formula  space group  system  theory  remark  result  lab value
bismuth magnesium oxide (BiMgO3)  R3  (0001) slab  r2SCAN  -  surface energy γ 0.6 J m⁻²  -
lanthanum manganese copper arsenide (La2Mn3Cu9As7)  P-6  u: 5.0, double counting: fixed, bands: pbesol, kelvin: 600  PBEsol+DMFT at 600 K with U = 5 eV and a fixed double counting  -  DMFT magnetic-ion character of the band-edge states (lesser of the two edge values, 0 if there is no gap or a broad band defines it) 0.00 %  -
scandium cadmium nitride (Sc2CdN)  P63/mmc  -  r2SCAN  -  ρ 5.28 g cm⁻³; E_coh per atom 4.64 eV/atom; density of states at the Fermi level 0.858 per eV per atom  -
DyAgSn  P63mc  -  r2SCAN  4f moments left out  net magnetic moment μ 0.0 μB per atom  -
luzonite Cu3AsS4  -  -  r2SCAN  -  ρ 4.51 g cm⁻³; decomposition energy (negative if stable) 22 meV atom⁻¹; E_coh per atom 3.57 eV/atom  density 4.48 g/cm³ (luzonite, 299 K, X-ray cell volume)
(210) double perovskite Ba2ScNbO6 surface  -  -  r2SCAN  -  surface energy γ 1.3 J m⁻²  -
(103) Co5SiB2 surface  I4/mcm  -  r2SCAN  -  surface energy γ 2.5 J m⁻²  -
Rb2Mn(HPO4)(H2PO4)F2  P21  -  r²SCAN+U  -  theoretical electronic band gap 2.1 eV  -
Ba3SbBO3  P63/mmc  -  r2SCAN  -  V/N 25 Å³/atom  -
AlTeI  P21/c  -  the RPA on formation and cohesion (on r²SCAN's orbitals)  -  RPA cohesive energy 2.95 eV/atom; ACFDT-RPA formation energy -0.74 eV/atom  -
barium yttrium oxide (Ba3Y4O9)  R-3m  -  r²SCAN+rVV10  -  net magnetic moment μ 0.0 μB per atom  -
SiTeS  P21/c  -  r2SCAN  -  rigidity modulus 5 GPa; Young's modulus 12 GPa  -